First-principles data

r2SCAN predicts that a neutral vacant Mg site (Va_Mg) in BaCoLaMg2 (P4/mmm, No. 123) (30-atom supercell, referenced to the pure elements) has a defect formation energy of 1.3 eV.
HSE03 gives the (11-20) surface of CrTiHfN3 (P3m1) (9.2 Å film) (remark: not the ground state) a calculated band gap of 0.0 eV.
LDA predicts that Sn at the Al position (Sn_Al) in Al2ScSi (P4/mmm, No. 123) (1-in-16 replacement) has a density of states within about 0.4 eV of the Fermi level of 0.399 states/eV per atom.
PBEsol gives the (10-11) Co2Ni2Pd surface (R-3m, No. 166) (4.4 Å thin film) a surface energy of 2.5 J/m2.
SOGGA predicts that Pt substituting for Ni in RhNiSi2 (P4mm) (1 in 8) (remark: doubtful: it includes the strain energy of another functional's geometry) has a substitution energy of -0.1 eV.
HISS predicts that the (110) RuZnZr2 surface (P4/mmm, No. 123) (11.5 Å thin film) (remark: doubtful: it includes the strain energy of another functional's geometry) has a surface energy of 2.0 J/m2.
N12 predicts that Sn substituting for Ge in Rh3Ge2 (P-3m1) (1 in 12) (remark: doubtful: it includes the strain energy of another functional's geometry) has a substitution energy of 0.7 eV.
PBEsol predicts that CsAuH3 (I4/mmm) has an elastic constant C13 of 12.62 GPa, an elastic constant C33 of 24.62 GPa, an elastic constant C44 of 10.26 GPa, a Poisson's ratio (Hill average) of 0.283, a longitudinal speed of sound in a polycrystal of 2.037 km/s and a transverse speed of sound in a polycrystal of 1.120 km/s.